Compound	Symmetry	Case	Functional	Remark	Result
SnGe	R3m	-	PBEsol+D3(BJ)	-	mean density of states in a window of roughly ±0.4 eV centred on E$_F$ 0.105 states/eV per atom
La$_2$CoZnBi	P4/mmm	neutral H interstitial defect, 30-site supercell	HSE06	-	mean density of states in a window of roughly ±0.4 eV centred on E$_F$ 0.250 states/eV per atom
Ba$_5$TaN$_4$F$_2$	Cm	-	r2SCAN+rVV10+SOC	-	mean density of states in a window of roughly ±0.4 eV centred on E$_F$ 0.200 states/eV per atom
WAlO$_4$	Pmmm	-	HSE06	-	mean density of states in a window of roughly ±0.4 eV centred on E$_F$ 0.121 states/eV per atom
V$_2$MoMn	Fm$\bar{3}$m	substitutional Ti impurity at the vanadium site, 25% Ti doping	r2SCAN	-	mean density of states in a window of roughly ±0.4 eV centred on E$_F$ 0.793 states/eV per atom
Au7Al3	P63mc	neutral Al-on-Au antisite (12-fold site), 40-atom cell	LDA	-	mean density of states in a window of roughly ±0.4 eV centred on E$_F$ 0.285 states/eV per atom
MgPt$_2$Ga	P6$_3$/mmc	-	SCAN	-	mean density of states in a window of roughly ±0.4 eV centred on E$_F$ 0.384 states/eV per atom
ZrNbCu$_2$Si$_4$	P4mm	substitutional Ti impurity at the Zr site, site fraction 1/4	WC	-	mean density of states in a window of roughly ±0.4 eV centred on E$_F$ 0.229 states/eV per atom
TaRuPt$_2$	P4/mmm	neutral Pt on the Ru site, 32-site supercell	r2SCAN	-	mean density of states in a window of roughly ±0.4 eV centred on E$_F$ 0.460 states/eV per atom
V$_2$Ru$_3$	I4/mmm	neutral Ru vacancy (4-fold site), 25-site supercell	LDA	-	mean density of states in a window of roughly ±0.4 eV centred on E$_F$ 0.948 states/eV per atom
YPt$_3$As	I4mm	substitutional Au impurity at the Pt site (8-fold site), site fraction 1/15	optB88-vdW	-	mean density of states in a window of roughly ±0.4 eV centred on E$_F$ 0.453 states/eV per atom
ordered Sn$_{0.25}$Ge$_{0.75}$	I$\bar{4}$2d	substitutional In impurity at the Sn site, site fraction 1/8	HSE06	-	mean density of states in a window of roughly ±0.4 eV centred on E$_F$ 0.123 states/eV per atom
Hf$_2$NbTe$_6$	-	2D sheet	HISS	-	mean density of states in a window of roughly ±0.4 eV centred on E$_F$ 0.385 states/eV per atom
Ir$_3$CuAl$_4$	P4/mmm	neutral Ir vacancy (site 1 of 2), 32-site supercell	PBEsol	-	mean density of states in a window of roughly ±0.4 eV centred on E$_F$ 0.245 states/eV per atom
ZrTi$_2$Pt$_9$	P4/mmm	neutral Pt vacancy (site 4 of 4), 24-site supercell	r2SCAN	doubtful: the average over energy may be far from the value at the Fermi level itself, and can even change the other way	mean density of states in a window of roughly ±0.4 eV centred on E$_F$ 0.512 states/eV per atom
Mg$_5$Rh$_4$Pt	P4/mmm	substitutional Pd impurity at the Pt site, site fraction 1/4	r2SCAN+SOC	-	mean density of states in a window of roughly ±0.4 eV centred on E$_F$ 0.515 states/eV per atom
RhPt$_3$	P4/mmm	substitutional Pd impurity at the Pt site (site 1 of 2), +2.4% biaxial strain in the (001) plane, 1/24 doping	HSE06	-	mean density of states in a window of roughly ±0.4 eV centred on E$_F$ 1.177 states/eV per atom
TaNb$_2$N$_3$	P$\bar{3}$m1	substitutional O impurity at the N site (site 4 of 4), site fraction 1/24	PBEsol	-	mean density of states in a window of roughly ±0.4 eV centred on E$_F$ 0.190 states/eV per atom
Fe$_6$AlGe	P$\bar{6}$m2	-	PBEsol	-	mean density of states in a window of roughly ±0.4 eV centred on E$_F$ 0.851 states/eV per atom; DOS spin polarization near E$_F$ -14.89 %; highest spin magnetic moment among all atomic sites 2.134 μB
Hf$_3$VTe$_8$	R$\bar{3}$m	-	rev-vdW-DF2	doubtful	mean density of states in a window of roughly ±0.4 eV centred on E$_F$ 0.574 states/eV per atom; highest spin magnetic moment among all atomic sites 0.000 μB; DOS spin polarization near E$_F$ 39.47 %
NbMoS$_2$Se$_2$	Pm	neutral S vacancy (site 1 of 4), 24-site supercell	GFN1-xTB (tight binding)	doubtful: it relaxed to a cell whose proportions differ from the given one's by over 8%	mean density of states in a window of roughly ±0.4 eV centred on E$_F$ 0.666 states/eV per atom
Nb$_3$VS$_6$	P6$_3$22	substitutional Mn impurity at the vanadium site, site fraction 1/4	r2SCAN	-	mean density of states in a window of roughly ±0.4 eV centred on E$_F$ 0.191 states/eV per atom; DOS spin polarization near E$_F$ 34.48 %; total spin moment m$_s$ of the cell 10.63 μB; highest spin magnetic moment among all atomic sites 4.295 μB
Mg$_3$Pd$_3$In	R$\bar{3}$m	substitutional Au impurity at the Pd site, site fraction 1/12	r2SCAN	-	mean density of states in a window of roughly ±0.4 eV centred on E$_F$ 0.349 states/eV per atom
TiPt$_2$Cu	P4/mmm	substitutional Li impurity at the Cu site, site fraction 1/8	optPBE-vdW	-	mean density of states in a window of roughly ±0.4 eV centred on E$_F$ 0.499 states/eV per atom
MgTi	P4/nmm	-	HSE12s	-	mean density of states in a window of roughly ±0.4 eV centred on E$_F$ 0.484 states/eV per atom
Ti$_2$AlC MAX phase	-	substitutional Li impurity at the Al site, site fraction 1/8	mBEEF	-	mean density of states in a window of roughly ±0.4 eV centred on E$_F$ 0.475 states/eV per atom
Nb5VNi2	P-4m2	-	r2SCAN	-	mean density of states in a window of roughly ±0.4 eV centred on E$_F$ 1.146 states/eV per atom; G$_{VRH}$ 84.24 GPa; isotropic Young's modulus in the Voigt–Reuss–Hill (VRH) scheme 220.6 GPa; E$_{mix}$ (ref. V$_3$Ni and Nb$_3$Ni, both Pm$\bar{3}$n) 29.75 meV atom⁻¹; Poisson's ratio (Hill) 0.309; isotropic aggregate V$_P$ 6.038 km s⁻¹
CaLaAgSi$_3$	Fmmm	substitutional Sb impurity at the Si site (site 1 of 2), site fraction 1/12	r2SCAN	-	mean density of states in a window of roughly ±0.4 eV centred on E$_F$ 0.358 states/eV per atom
ZrTa$_3$Nb$_4$	P4/mmm	-	r2SCAN+SOC	-	mean density of states in a window of roughly ±0.4 eV centred on E$_F$ 1.440 states/eV per atom
Mg$_2$VO$_4$	Fd$\bar{3}$m	substitutional Ni impurity at the vanadium site, site fraction 1/4	HSE06	doubtful: the result may owe much to the strain of another method's geometry	mean density of states in a window of roughly ±0.4 eV centred on E$_F$ 0.040 states/eV per atom
Au2Zn3Sn2	P63/mmc	Ga substituting for Au (11-fold site), 1 in 12	r2SCAN	-	mean density of states in a window of roughly ±0.4 eV centred on E$_F$ 0.310 states/eV per atom
Ru$_6$TaMo$_5$Ni$_4$	Fmm2	-	N12	-	mean density of states in a window of roughly ±0.4 eV centred on E$_F$ 0.896 states/eV per atom